Simulation summary

formula  symmetry  case  method  volume per atom [Å³ per atom]
ordered Hf0.5Zr0.5CuGa  P-3m1  (1,1) superlattice  DFT (LDA)  15
CoNi  P4/nmm  -  mBEEF  11